Simulation summary

When TlTaF6 (space group P42/mcm, No. 132) is calculated with HSE06, the calculated band gap is 6.09 eV.

We ran r2SCAN+U+rVV10 on V8O7F2 (space group P-3m1, No. 164) and found that its calculated band gap is 2.59 eV.

When LiBaPO4 (space group P31c) is calculated with DD-r2SCANH with spin-orbit coupling, the calculated band gap is 8.36 eV.

We ran r2SCAN+rVV10 on Rb2Te2 (space group P4/mbm, No. 127) and found that its calculated band gap is 1.10 eV.

When NbO2I (space group Ama2, No. 40) is calculated with HSE06, the calculated band gap is 1.57 eV.

When RbAgHgTe2 (space group P3m1, No. 156) is calculated with HSEsol, the calculated band gap is 0.00 eV.

We ran HSE06 on HgF2 (mercury difluoride) (space group Pnma, No. 62) and found that its calculated band gap is 2.66 eV.

We ran HSE06 on AsH3 (hydrogen arsenide) (space group P213, No. 198) and found that its calculated band gap is 5.21 eV.

When Cs2LiYF6 (space group Fm-3m, No. 225) is calculated with r2SCAN0, the calculated band gap is 11.04 eV.

We ran HSEsol on Sr2SiSe4 (space group P21/c, No. 14) and found that its calculated band gap is 3.28 eV.

We ran HSE06 on K4CdZnS4 (space group I-4, No. 82) and found that its calculated band gap is 3.21 eV.

When TiBeGe (space group P4/nmm, No. 129) is calculated with r2SCAN, the calculated band gap is 0.00 eV.